[r2SCAN shifted to the HSE06 gap] CuSeO3 (P-1): long-wavelength index of refraction = 1.97, electronic contribution to the dielectric constant = 3.87, n(589 nm) = 2.04, birefringence in the long-wavelength limit = 0.197, Δn at 589 nm = 0.242, Abbe's number = 16
[r2SCAN+rVV10] monoclinic SnThK2Te4 (P2/m, No. 10): effective mass of electrons = 0.84 m_0
[HSE06] triclinic C13H15IO4 (P1, No. 1): computed direct band gap = 4.83 eV, computed electronic band gap Eg with SOC included = 4.77 eV, computed SOC-corrected minimum direct gap = 4.82 eV
[r²SCAN] trigonal AcLiSbH (P3m1, No. 156): effective mass of electrons = 0.34 m_0